Computed values

r2SCAN-D4//ωB97X-D3(BJ) predicts that the gas-phase dissociative ionization e⁻ + AsH2(OSiMe3) → AsH(OSiMe3) + H⁺ + 2 e⁻ (remark: not checked against measurements) has a thermodynamic threshold energy at 0 K of 16.44 eV.
detailed balance with unit sticking on rev-vdW-DF2 gives chd adsorbed on Si-terminated tetragonal MoSi2(112) (chd: 1,3-cyclohexadiene) (remark: this method missed its lab check on binding energies) a common logarithm of the desorption rate coefficient k_des in s⁻¹ at 200 °C of -2.1, a common logarithm of the desorption rate coefficient k_des in s⁻¹ at 300 °C of 1.5 and a common logarithm of the desorption rate coefficient k_des in s⁻¹ at 400 °C of 3.9.
ωB97M-V//ωB97X-D3(BJ) gives WCl2(OH)⁻(g) → WCl2(g) + OH⁻(g) (remark: not checked against measurements; a ground state's spin is unsure) a ΔE of dissociation at 0 K of 4.41 eV.
rev-vdW-DF2//r2SCAN+rVV10 gives (cyclopentadienyl)tris(dimethylamido)hafnium adsorbed on a full inhibitor layer of methanethiol (bound by MeSH + OH* → CH3S* + H2O; 3.3 per nm²), less one molecule per cell, on a-HfO2 with an OH site density of 6.7 sites/nm² (slab cell with a surface area of 1.19 nm²) (remark: not checked against measurements; one patch of a glass that a learned potential made) a molecular ΔE_ads (negative for binding) of -1.04 eV.
PBEsol predicts that the band of the bend of NH bonded to two Si (the 4th highest in wavenumber of 4 such; one mode per cell) at the reacting site after the step N-HfCl3* + NH3 → N-HfCl2(NH2)* + HCl (earlier: HfCl4 binds at N-H and loses Cl as HCl) on (0001)-oriented β-Si3N4 with 6.0 NH2 and 6.0 NH surface species per nm² (A_cell = 1.5 nm²) (remark: such values missed their lab check in r2SCAN+rVV10; the product may have lower forms; less sure, as it couples to atoms that were held) has a vibrational frequency in the harmonic approximation of 705 cm⁻¹.
r2SCAN-D4/SMD//B3LYP-D4 predicts that the aqueous cleavage of the B-N bond of B(NH2)(OH)-NHB(NH2)2 (a cluster model of boron nitride) by F⁻ (associative pathway, 3 additional explicit waters, etchant concentration 1 mol/L) (remark: this method missed its lab check) has a Gibbs free energy of the product complex relative to the separated reactants at 25 °C of 24.6 kJ mol⁻¹.
RPBE//rev-vdW-DF2 predicts that scission of CO2* into CO* and O* on γ-TiAl(110) terminated by Al has an ETS − EIS, with the adsorbed reactant as initial state of 0.08 eV and an apparent activation energy relative to the gas-phase reactant of -0.13 eV.
HSE06 gives a substitutional chlorine dopant (Cl(C)) in cubic diamond (carbon) (ground-state configuration in each charge state) a V_rel (q = -1, EF = VBM) of 12.1 Å3, a defect relaxation volume in charge state -1 at EF = E_CBM of 11.3 Å3, a (dE_f/dε_∥)_min over orientations, (001) biaxial strain, tension positive, q = -1, EF = E_VBM of -781 meV/%, a largest (most positive) strain derivative of the formation energy among defect orientations, (001) biaxial tension, charge state -1, Fermi level at the valence band maximum of -549 meV/%, a strain derivative of the defect formation energy for uniaxial stress along [110] (tensile strain positive), charge state -1, EF at the VBM, minimum over defect orientations of -595 meV/% and a maximum strain derivative of the defect formation energy over orientations, uniaxial tension along [110], charge state -1, Fermi level at the VBM of -178 meV/%.
scalar-relativistic r2SCAN predicts that an isolated B⁰–Ca⁰ atom pair (lowest state identified, atoms colliding head-on, vs. initial relative kinetic energy) (remark: not checked against measurements) has a closest-approach distance at 1000 eV of 0.302 Å and a closest-approach distance at 3000 eV of 0.1757 Å.
rev-vdW-DF2 predicts that the reaction RhCp(CO)2* → Rh(CO)2* + (Cp)* on Rh(111) precovered with 5.7 NH per nm² (lateral cell area: 1.57 nm²) (remark: the barrier may be too high, as the path starts above the reactants' lowest state; DFT didn't follow the whole path) has a transition-state Rh–C bond length for the bond being broken of 2.23 Å, a magnitude of the TS imaginary frequency with the slab atoms held fixed of 71 cm⁻¹, a Q_ads^TS (Bader, net) of -0.49 e and a ZPE correction to Ea,fwd of -0.06 eV.
RPBE//r2SCAN+rVV10 predicts that the reaction AlBr3* → Al vacancy + AlBr3(g) at a top Al atom (originally bonded to 2 O and 2 F) on a-Al2O3 surface, F surface density 7.2 nm⁻² (A = 1.11 nm² per surface cell) (remark: not checked against measurements; a state may be metastable; one patch of a glass that a learned potential made; the surface is metastable, as it has a lower form) has a desorption energy (E_des) of the etch product of 0.42 eV.
r2SCAN+rVV10 gives the band of the O-H stretch of hydrogen-bonded OH bonded to Ga (one mode per cell) on GaN(0001), with OH on three in four of the top Ga atoms and H2O on the rest (1.0 nm² cell) (remark: the slab has an unscreened polarization field) a vibrational frequency in the harmonic approximation of 3640 cm⁻¹ and a harmonic wavenumber with deuterium substituted for hydrogen of 2650 cm⁻¹.